{"compound": "alpha-quartz SiO2", "space_group": "P3221", "system": "Cu on Si's site, in its lowest form at each charge", "method": "DFT-r2SCAN", "remark": "the supercell may bias an open shell's anisotropy; not checked against measurements", "biaxial strain coefficient of the formation energy, (001) plane, tensile strain positive, charge state q = 0 [meV/%]": -10, "lowest slope of formation energy vs. tensile strain among defect orientations, uniaxial stress along [100], charge 0 [meV/%]": -5, "rate of change of the formation energy with uniaxial-stress tensile strain along [100], q = 0, highest value over orientations [meV/%]": -3}
{"compound": "wurtzite-type ZnO with calcium substituted on 8.33% of the cation sites", "system": "(0001) film at +2% biaxial strain, one quasi-random Zn44Ca4O48 cell", "method": "DFT-r2SCAN", "remark": "not checked against measurements", "kt^2 [%]": 18.1}
{"compound": "dimolybdenum nitride", "space_group": "I4₁/amd", "system": "randomly distributed H_N substitutional defects, 12.0 per 100 lattice sites, or 36% of the N sites", "method": "r2SCAN on PBEsol geometries", "remark": "the perfect host distorts too; even the perfect host changes shape in PBEsol, so it may not keep this structure", "approx. Mo share of PDOS(EF) [%]": 97, "approx. N share of PDOS(EF) [%]": 3, "approx. H share of PDOS(EF) [%]": 0.0}
{"compound": "O vacancy near the Si(001)/SiO₂ boundary (model no. 2)", "system": "1.4 Å into the amorphous SiO2 from interface 1, total charge 0, reaction: Si-Si + H2O → Si-OH + H-Si", "method": "DFT-HSE06", "remark": "one path at one site in one model; not checked against measurements", "reverse reaction barrier [eV]": 2.24}
{"compound": "diamond-structure Ge (Fd-3m) in which P replaces 0.463% of the atoms (N_P = 2.0×10²⁰ cm⁻³)", "system": "periodic array of neutral dopants, at the undoped r2SCAN lattice, no spin-orbit coupling, conduction band edge taken at L", "method": "LAK on r2SCAN geometries", "remark": "not checked against measurements", "energy shift of the top of the valence band on doping, with the cores of the host atoms lined up [eV]": -0.021, "retained spectral weight at the valence band maximum (VBM) [%]": 99, "P-projected weight of the valence-band edge [%]": 0.3, "ΔEC on doping (host-core aligned) [eV]": -0.040, "unfolded weight at the conduction band edge Ec [%]": 97, "projection of the CBM state onto P [%]": 1.3}
{"compound": "12-formula-unit anatase TiO₂ cell containing 1 Sr_Ti and 1 oxygen vacancy (V_O)", "system": "lowest arrangement found, stress-free, space group P1, the ideal anatase cell's axes a ≤ b", "method": "DFT (LDA)", "remark": "the same calculation in r2SCAN+rVV10 missed its lab check; the anatase cell is partly reconstructed", "a-axis soft-mode frequency [cm⁻¹]": 259, "soft-mode frequency ωs in the b direction [cm⁻¹]": 62, "soft phonon frequency for polarization along c [cm⁻¹]": 337, "soft-mode fraction of the ionic dielectric constant along a": 0.09, "proportion of the ionic dielectric response along b arising from the soft phonon": 0.11, "proportion of the ionic dielectric response along c arising from the soft phonon": 0.09}
{"compound": "CF₃C(O)CC(O)CF(O)O/Cu(111) adsorption system", "method": "rev-vdW-DF2", "remark": "this method missed its lab check", "reaction energy of formation from gaseous H₂O, CH₄, HF and H₂ [eV]": 10.93}
{"compound": "pristine ruthenium (0001) substrate", "system": "N atom (in C4H10NSi; bonded to 2 C and Si, and to Ru of the surface) of reacted SiH3(NEt2) (split into C4H10NSi (on Ru) and 3 × H (on Ru)), coverage 0.99 per nm²", "method": "r2SCAN on r2SCAN+rVV10 geometries", "remark": "other products may be lower", "ground-state Bader charge of N [e]": -1.41, "Bader atomic charge q(N) in the core-hole final state, hole charge counted [e]": -1.29, "ΔN_Bader of the adsorbate (core-hole state minus ground state, overestimates charge transfer)": 0.81}
{"compound": "gas-phase reaction NbCp(CO)4 → NbCp(CO)3 + CO", "method": "a collision-limit estimate on CCSD(T)//PBE0-D3(BJ) with Lindemann falloff", "remark": "not checked against measurements; a ground state's spin is unsure; the products need a change of spin", "upper-limit log10 k (k in s⁻¹) at 300 °C with 100 Pa of N₂ as bath gas": 3.4}
{"compound": "a-TiO₂ with a surface OH coverage of 4.1 per nm²", "system": "reaction O-H* + Ru(tmm)(CO)3 → O-Ru(CO)3(tmm·H)* (Ru(tmm)(CO)3 = tricarbonyl(trimethylenemethane)ruthenium) at a full inhibitor layer of pyridine (bound by pyridine + H* → C5H6N*; 1.4 per nm²), 1.46 nm² cell, gas at 10 Pa", "method": "transition-state theory on HSE06-D3(BJ)//r2SCAN+rVV10", "remark": "not checked against measurements; a higher saddle may lie on the way; an unconfirmed saddle; one patch of a glass that a learned potential made; the reference layer relaxed to a lower form; with estimated vibrations", "activation energy of the reaction from the adsorbed state, from the local Arrhenius slope at 250 °C [eV]": 1.11, "base-10 logarithm of the unimolecular rate constant from the adsorbed state in s⁻¹ at 250 °C": 2.6, "common logarithm of the rate coefficient for the reverse process (per second) at 250 °C": 7.1, "log10 of the gross forward rate per site in s⁻¹ at 250 °C, not corrected for the reverse reaction": -3.7}
{"compound": "the gas-phase dissociative electron attachment e⁻ + AlCl(NEtMe) → Al(NEtMe) + Cl⁻", "method": "PBE0-D3(BJ)//ωB97X-D3(BJ)", "remark": "not checked against measurements", "thermochemical threshold Eth(0 K) [eV]": -0.09}
{"compound": "bulk SiGe (F-43m) in which 3.7% of the silicon sites are occupied by indium (impurity density 8.7×10²⁰ cm⁻³)", "system": "ordered alloy, periodic array of neutral dopants, at the undoped r2SCAN lattice, no spin-orbit coupling", "method": "LAK on r2SCAN geometries", "remark": "not checked against measurements; the mass is rough, as the band is strongly mixed", "band velocity at EF normalised to the undoped value after correction for band folding by the dopant array": 0.96}
{"compound": "Pt(111) with 3.7 F per nm² on its terrace", "system": "etch step *PtF + *F → PtF2(g) (the Pt is an adatom, and takes F from the terrace), 1.07 nm² cell", "method": "r2SCAN+rVV10", "remark": "not checked against measurements; its electronic state is in doubt", "reaction energy to the adsorbed product in its most stable configuration found [eV]": -0.41}
{"compound": "bimolecular oxidative-addition reaction between Ir(CH₂CHCH₂)(CO)₃(g) and H₂O(g) producing IrH(CH₂CHCH₂)(OH)(CO)₃(g)", "method": "PW6B95-D3(BJ)//ωB97X-D3(BJ)", "remark": "the same calculation in ωB97M-V missed its lab check on transition metals' reaction enthalpies", "ΔH_rxn at 298 K [kJ/mol]": 99.5}
{"compound": "Mg_Al–Hf_Al defect pair at the (10-10) 180° domain wall in wurtzite AlN", "system": "the zigzag inversion boundary IDB*, charge 0, defect at (0.333, 0.667, 0) and (-0.667, -0.333, 0) of the non-polar parent's cell, one defect per 93 Å² of wall, wall moving held flat", "method": "r2SCAN+rVV10", "remark": "not checked against measurements", "overall energy barrier for the domain wall to pass the defect, easier direction [eV]": 3.243, "highest overall energy barrier for domain-wall motion past the defect in the harder direction [eV]": 3.307, "domain-wall motion barrier without the defect, for the same wall area [eV]": 3.109}
{"compound": "intermediate of the gas-phase oxidative addition RhCp + Si2H6 → Rh(SiH3)2Cp", "system": "triplet, with both the old and the new bonds", "method": "ωB97X-D3(BJ)", "molar entropy at 298 K and 1 bar referenced to the isolated reactants [J/(mol K)]": -148.4, "length of the additional Rh-H bond between the two reactants [angstrom]": 1.84, "Mayer bond order of the extra rhodium–hydrogen bond connecting the two reactant fragments": 0.29, "sum of Hirshfeld charges on the atoms of the first reactant [e]": 0.11, "net spin population on the first reactant fragment": 1.81}